DFT results

- Nb2AuAl (P4/mmm): DFT (r2SCAN) CIE 1976 lightness 78, CIELAB red-green coordinate a* 3, b* coordinate in CIELAB colour space 3, chroma C* 4
- CaMgPt (P-62m): DFT (r2SCAN) CIE 1976 lightness 85, CIELAB red-green coordinate a* -6, b* coordinate in CIELAB colour space 14, chroma C* 15
- Sc2Pt2In3Ge (Cm): DFT (r2SCAN) CIE 1976 lightness 78, CIELAB red-green coordinate a* 1, b* coordinate in CIELAB colour space 2, chroma C* 2
- Pt2 Rh1 (Cmcm): DFT (r2SCAN) CIE 1976 lightness 90, CIELAB red-green coordinate a* 0.00, b* coordinate in CIELAB colour space 2, chroma C* 2
- Ca3 Pb1 Pt3 Tl2 (Amm2): DFT (r2SCAN) CIE 1976 lightness 81, CIELAB red-green coordinate a* -1, b* coordinate in CIELAB colour space 10, chroma C* 10
- Ti4InSn (C2/m): DFT (r2SCAN) CIE 1976 lightness 78, CIELAB red-green coordinate a* -1, b* coordinate in CIELAB colour space 2, chroma C* 2
- Co1 Mn5 S8 (F$\bar{4}$3m): DFT (r2SCAN) CIE 1976 lightness 64, CIELAB red-green coordinate a* -3, b* coordinate in CIELAB colour space 2, chroma C* 3
- Au1 Cu1 Si2 (P2/m): DFT (r2SCAN) CIE 1976 lightness 72, CIELAB red-green coordinate a* 2, b* coordinate in CIELAB colour space -5, chroma C* 5
- Al1 Rh2 Sc1 (P4/mmm): DFT (r2SCAN) CIE 1976 lightness 75, CIELAB red-green coordinate a* 1, b* coordinate in CIELAB colour space 0.00, chroma C* 1
- IrAgB (Fdd2): DFT (r2SCAN) CIE 1976 lightness 75, CIELAB red-green coordinate a* 1, b* coordinate in CIELAB colour space 1, chroma C* 2
- Cu2 La2 Si3 (Cmcm): DFT (r2SCAN) CIE 1976 lightness 77, CIELAB red-green coordinate a* 0.00, b* coordinate in CIELAB colour space 2, chroma C* 2
- Ni3 Sc1 (P6$_{3}$/mmc): DFT (r2SCAN) CIE 1976 lightness 83, CIELAB red-green coordinate a* -1, b* coordinate in CIELAB colour space 3, chroma C* 3
- Al2 Ga2 Rh3 (R$\bar{3}$m): DFT (r2SCAN) CIE 1976 lightness 79, CIELAB red-green coordinate a* -3, b* coordinate in CIELAB colour space 8, chroma C* 9
- La6In5Sb (Immm): DFT (r2SCAN) CIE 1976 lightness 81, CIELAB red-green coordinate a* 0.00, b* coordinate in CIELAB colour space 6, chroma C* 6
- Ag2 Mg3 Sc2 (C2/m): DFT (r2SCAN) CIE 1976 lightness 79, CIELAB red-green coordinate a* 2, b* coordinate in CIELAB colour space 6, chroma C* 6
- TaMnCo4 (F-43m): DFT (r2SCAN) CIE 1976 lightness 80, CIELAB red-green coordinate a* 2, b* coordinate in CIELAB colour space 3, chroma C* 4
- Co1 Mn2 Ni1 (P4/mmm): DFT (r2SCAN) CIE 1976 lightness 74, CIELAB red-green coordinate a* 2, b* coordinate in CIELAB colour space -1, chroma C* 2
- Ni4 Zn3 (R$\bar{3}$): DFT (r2SCAN) CIE 1976 lightness 81, CIELAB red-green coordinate a* -1, b* coordinate in CIELAB colour space 12, chroma C* 12
- Al1 Ga15 Mg4 (P4/mmm): DFT (r2SCAN) CIE 1976 lightness 96, CIELAB red-green coordinate a* 0.00, b* coordinate in CIELAB colour space 0.00, chroma C* 0.00
- Nb12RhPt3 (Pmmm): DFT (r2SCAN) CIE 1976 lightness 85, CIELAB red-green coordinate a* -3, b* coordinate in CIELAB colour space -1, chroma C* 3
- La2 Pd5 Pt5 (Pmmm): DFT (r2SCAN) CIE 1976 lightness 82, CIELAB red-green coordinate a* 0.00, b* coordinate in CIELAB colour space 2, chroma C* 2
- Al1 Ga4 Mg2 Sr1 (R$\bar{3}$m): DFT (r2SCAN) CIE 1976 lightness 90, CIELAB red-green coordinate a* -1, b* coordinate in CIELAB colour space 0.00, chroma C* 1
- LiAg (I41/amd): DFT (r2SCAN) CIE 1976 lightness 93, CIELAB red-green coordinate a* -1, b* coordinate in CIELAB colour space 2, chroma C* 2
- Hf1 Mg1 Ta1 (Cmme): DFT (r2SCAN) CIE 1976 lightness 82, CIELAB red-green coordinate a* 1, b* coordinate in CIELAB colour space 4, chroma C* 4
- cubic Laves phase CaIr$_{2}$: DFT (r2SCAN) CIE 1976 lightness 87, CIELAB red-green coordinate a* 0.00, b* coordinate in CIELAB colour space 1, chroma C* 1
- ScRh4ZnAl2 (P4/mmm): DFT (r2SCAN) CIE 1976 lightness 77, CIELAB red-green coordinate a* -5, b* coordinate in CIELAB colour space 6, chroma C* 8
- B1 Co2 Ge1 Y1 (I4mm): DFT (r2SCAN) CIE 1976 lightness 72, CIELAB red-green coordinate a* 3, b* coordinate in CIELAB colour space 1, chroma C* 3
- Al1 Hf1 Nb1 (Imma): DFT (r2SCAN) CIE 1976 lightness 80, CIELAB red-green coordinate a* 0.00, b* coordinate in CIELAB colour space 2, chroma C* 2
- Au2 Ge1 Si1 Y2 (P$\bar{6}$m2): DFT (r2SCAN) CIE 1976 lightness 75, CIELAB red-green coordinate a* 2, b* coordinate in CIELAB colour space 11, chroma C* 11
- Pb13 Rh4 Sr3 (Pm$\bar{3}$n): DFT (r2SCAN) CIE 1976 lightness 81, CIELAB red-green coordinate a* 1, b* coordinate in CIELAB colour space 3, chroma C* 4
- Al3 Pt2 Ru1 (P4/mmm): DFT (r2SCAN) CIE 1976 lightness 80, CIELAB red-green coordinate a* -4, b* coordinate in CIELAB colour space 13, chroma C* 13
- HgTl2Pb2 (I4/mmm): DFT (r2SCAN) CIE 1976 lightness 90, CIELAB red-green coordinate a* 0.00, b* coordinate in CIELAB colour space 1, chroma C* 1